DFT results

formula	space group	system	functional	remark	result
Pt2Sn2S5Se3	No. 156	-	r²SCANh	-	calculated maximum gap around the Fermi energy 1.085 eV; calculated energy of the lowest unoccupied state relative to the highest occupied state 1.085 eV
(110) CuAg3 surface	No. 123	8.0 Å thick layer	EAM (force field)	-	E_surf 0.98 J/m²
Li8O2BrCl3	Amm2	-	MACE-MPA-0 (machine-learned potential)	-	ω_max(Γ) of the simulation cell 599.2 cm⁻¹; E_mix (ref. Li4OBr2 and Li4OCl2, both I4/mmm) 2.316 meV atom⁻¹
(10-10) Ni3Mg2P surface	No. 194	4.2 Å thick layer	DFT-r2SCAN	-	E_surf 1.70 J/m²
Ca4Ag3Bi8	P-4m2	neutral Ag vacancy (site 3 of 3), 30-atom cell	DFT-r2SCAN	-	average DOS within approximately ±0.4 eV of the Fermi level 0.535 states/eV per atom
GaAl3Pt4Ti4Li4	No. 107	-	PET-OMAD-S (machine-learned potential)	doubtful: the cell and its end members may not have kept one structure	E_mix (ref. LiTiPtGa and LiTiPtAl, both P4/nmm) -0.368 meV atom⁻¹
AuAgCs2Br3Cl3	No. 42	-	DFT-PBEsol	-	ΔEf -1.10 eV/atom
SrCsN9	No. 15	neutral interstitial Ar atom, 44-atom cell, μi = μi(pure element)	DFT-r2SCAN	-	ΔEf 1.33 eV
Al3Au7	No. 186	In atom occupying an Al lattice site, site fraction 1/12	optPBE-vdW	doubtful: it includes the strain energy of another functional's geometry	substitutional energy 0.72 eV
Ti3AuH3	Pm-3n	-	DFT-r2SCAN	-	average DOS within approximately ±0.4 eV of the Fermi level 0.464 states/eV per atom
InHf3N	No. 63	Pb atom occupying an In lattice site, site fraction 1/6	DFT-HSE06	-	average DOS within approximately ±0.4 eV of the Fermi level 0.365 states/eV per atom
(10-10) Sn2Al3CoY3 surface	No. 189	12.4 Å thick layer	MACE-MPA-0 (machine-learned potential)	-	E_surf 0.98 J/m²
(001) HfCu2SSe2 surface	No. 12	13.3 Å thick layer	DFT-HSE06	-	average nearest-neighbor distance ⟨dNN⟩ 2.411 Å; slab thickness between the outermost nuclei 12.26 Å; min. internuclear distance 2.354 Å
In2AgAu9	No. 123	Co atom occupying an Au lattice site (site 2 of 4), site fraction 1/18	DFT-r2SCAN	-	average DOS within approximately ±0.4 eV of the Fermi level 0.310 states/eV per atom; spin polarization near the Fermi level -5.67 %; net μ_spin per cell 1.938 Bohr magnetons; max. atomic spin moment ms 1.960 Bohr magnetons
(110) La3NOS2 surface	No. 12	7.8 Å thick layer	DFT-HSE06	-	average nearest-neighbor distance ⟨dNN⟩ 2.382 Å; slab thickness between the outermost nuclei 6.667 Å; min. internuclear distance 2.110 Å
(100) gadolinium cuprate surface	No. 139	7.7 Å thick layer	DFT-PBEsol	-	E_surf 1.26 J/m²
RhCaSi	No. 129	As atom occupying a Si lattice site, site fraction 1/8	r²SCAN+rVV10	-	substitutional energy -0.20 eV
(100) In2ScYN4 surface	No. 119	9.4 Å thick layer	DFT-HSE06	-	calculated E_gap 1.81 eV
SrHN	Pnma	(110) surface, 10.4 Å film	DFT-PBEsol	-	E_vac − E_CBM 1.54 eV
CaCdV2O7	C2	-	DFT-PBEsol	-	isotropic shear modulus μ (Hill approximation) 28.38 GPa; Young's modulus E in the Hill approximation 76.56 GPa; ω_max(Γ) of the simulation cell 916.8 cm⁻¹; E_mix (ref. Ca2V2O7 and Cd2V2O7, both C2/m) 2.364 meV atom⁻¹; Poisson's ratio (Voigt–Reuss–Hill average) 0.349; longitudinal acoustic velocity (polycrystalline average) 5.613 km/s
Mo3Al8	C2/m	(100) surface, 9.0 Å film	MGGAC	-	work function 4.14 eV
NbHf2TiO8	No. 25	Zr atom occupying a Hf lattice site (site 2 of 2), site fraction 1/4	DFT-PBEsol	-	average DOS within approximately ±0.4 eV of the Fermi level 0.145 states/eV per atom
HfMoO4	I41/amd	(110) surface, 5.3 Å film	DFT-HSE06	-	VBM depth below vacuum 5.00 eV
Bi2Ti6As	No. 157	neutral missing Bi atom, 27-atom cell, μi = μi(pure element)	DFT-HSE06	doubtful: it includes the strain energy of another functional's geometry	ΔEf 3.44 eV
W3MoSi2C6	P3m1	neutral Si vacancy (site 1 of 2), 48-atom cell, from the pure elements	r²SCAN+SOC	doubtful: it includes the strain energy of another functional's geometry	ΔEf 4.20 eV
Ni3MnTe2Se2	No. 35	-	MS1	-	calculated E_gap 0.00 eV
(10-10) Sn2RhLa6 surface	No. 189	14.7 Å thick layer	DFT-HSE06	doubtful: it includes the strain energy of another functional's geometry	E_surf 0.78 J/m²
(110) quaternary Heusler SnCoFeTi surface	-	8.5 Å thick layer	DFT (LDA)	-	average DOS within approximately ±0.2 eV of the Fermi level 1.202 states/eV per atom; spin polarization near the Fermi level -21.93 %; max. atomic spin moment ms 1.893 Bohr magnetons
ZnHf2C	No. 166	neutral missing Zn atom, supercell size: 28 atoms	r²SCAN+SOC	-	average DOS within approximately ±0.4 eV of the Fermi level 0.389 states/eV per atom
Hf4CN2	No. 1	-	DFT-r2SCAN	-	ΔEf -1.42 eV/atom
Cu4Pd	No. 12	-	DFT-PBEsol	-	average DOS within approximately ±0.4 eV of the Fermi level 0.328 states/eV per atom
Pd3Se4	C2/m	-	SevenNet-0 (machine-learned potential)	-	atomic volume 19.7 Å3/atom